r²SCAN+DMFT at 600 K with a fixed double counting, paramagnetic, with an assumed rate for phonons run on Fe5Pd (Cmmm, No. 65) finished: DMFT-calculated specific electrical resistance at 600 K = 82 uOhm cm, Seebeck coefficient S at T = 600 K from dynamical mean-field theory = -2 μV K⁻¹
PBEsol+DMFT at 600 K, paramagnetic, with an assumed rate for phonons run on Ag3Mn2O4S4Sr4 (Ibam, No. 72) finished: DMFT-calculated specific electrical resistance at 600 K = 2157 uOhm cm, Seebeck coefficient S at T = 600 K from dynamical mean-field theory = -3.8 μV K⁻¹
r²SCAN+DMFT at 600 K with a fixed double counting, paramagnetic, with an assumed rate for phonons run on FeMnSi2 (P2_1, No. 4) (remark: with mostly assumed scattering) finished: DMFT-calculated specific electrical resistance at 600 K = 202 uOhm cm
r²SCAN+DMFT at 600 K with a fixed double counting, paramagnetic, with an assumed rate for phonons run on MnPd7 (Fm-3m, No. 225) (remark: with mostly assumed scattering) finished: DMFT-calculated specific electrical resistance at 600 K = 23 uOhm cm, Seebeck coefficient S at T = 600 K from dynamical mean-field theory = -29.3 μV K⁻¹
r²SCAN+DMFT at 600 K with a fixed double counting, paramagnetic, with an assumed rate for phonons run on Al8Fe4La (I4/mmm, No. 139) finished: DMFT-calculated specific electrical resistance at 600 K = 123 uOhm cm
r²SCAN+DMFT at 600 K with a fixed double counting, paramagnetic, with an assumed rate for phonons run on Fe5Pt4 (I4/mmm, No. 139) finished: DMFT-calculated specific electrical resistance at 600 K = 75 uOhm cm, paramagnetic DMFT Seebeck coefficient at 600 K = -5 μV K⁻¹
r²SCAN+DMFT at 600 K with a fixed double counting, paramagnetic, with an assumed rate for phonons run on Fe8Co2Si (C2/m) finished: DMFT-calculated specific electrical resistance at 600 K = 99 uOhm cm, Seebeck coefficient S at T = 600 K from dynamical mean-field theory = -1.1 μV K⁻¹
r²SCAN+DMFT at 600 K with a fixed double counting, paramagnetic, with an assumed rate for phonons run on Fe2Ni7 (P-31m) finished: DMFT-calculated specific electrical resistance at 600 K = 54 uOhm cm, Seebeck coefficient S at T = 600 K from dynamical mean-field theory = 19.3 μV K⁻¹
r²SCAN+DMFT at 600 K with a fixed double counting, paramagnetic, with an assumed rate for phonons run on Ga2Mn (P4/mmm, No. 123) finished: DMFT-calculated specific electrical resistance at 600 K = 137 uOhm cm
r²SCAN+DMFT at 600 K with a fixed double counting, paramagnetic, with an assumed rate for phonons run on B6Co20Mn3 (Fm-3m, No. 225) finished: DMFT-calculated specific electrical resistance at 600 K = 90 uOhm cm, Seebeck coefficient S at T = 600 K from dynamical mean-field theory = -1 μV K⁻¹
r²SCAN+DMFT at 600 K, paramagnetic, with an assumed rate for phonons run on post-perovskite CaO3Rh (remark: with mostly assumed scattering) finished: DMFT-calculated specific electrical resistance at 600 K = 338 uOhm cm
r²SCAN+DMFT at 600 K with a fixed double counting, paramagnetic, with an assumed rate for phonons run on FeZn7 (Fm-3m, No. 225) (remark: with mostly assumed scattering) finished: DMFT-calculated specific electrical resistance at 600 K = 62 uOhm cm
r²SCAN+DMFT at 600 K with a fixed double counting, paramagnetic, with an assumed rate for phonons run on Co3Ge2 (Pmma, No. 51) (remark: with mostly assumed scattering) finished: DMFT-calculated specific electrical resistance at 600 K = 75 uOhm cm
r²SCAN+DMFT at 600 K with a fixed double counting, paramagnetic, with an assumed rate for phonons run on Al2CHoMn2 (P4/mmm, No. 123) finished: DMFT-calculated specific electrical resistance at 600 K = 139 uOhm cm
r²SCAN+DMFT at 600 K with a fixed double counting, paramagnetic, with an assumed rate for phonons run on Co2Ge2La (I4/mmm, No. 139) (remark: with mostly assumed scattering) finished: DMFT-calculated specific electrical resistance at 600 K = 52 uOhm cm, Seebeck coefficient S at T = 600 K from dynamical mean-field theory = 0.1 μV K⁻¹
r²SCAN+DMFT at 600 K with a fixed double counting, paramagnetic, with an assumed rate for phonons run on C3Fe17Gd2 (R-3m, No. 166) finished: DMFT-calculated specific electrical resistance at 600 K = 105 uOhm cm, Seebeck coefficient S at T = 600 K from dynamical mean-field theory = -1.3 μV K⁻¹